Calculated properties

Heusler VFe2Al, +2% (110) biaxial strain
functional: SevenNet-l3i5 (machine-learned potential)
remark: without LO-TO splitting
maximum zone-center phonon frequency (no LO-TO splitting): 358 cm^-1

Li7TaO6 (space group No. 146), uniaxially strained by +0.75% along [1-100]
functional: HSE06@PBE
computed bandgap energy: 6.37 eV

Ag3Ni3Sn2 (space group No. 6)
functional: PET-OMat-S (machine-learned potential)
VRH shear modulus G: 21.72 GPa
aggregate Young's modulus Y (VRH): 60.82 GPa

Ge2As2Te5 (space group No. 164), uniaxially strained by +1% along [11-20]
functional: LDA
cell volume per atom: 25.8 Å3/atom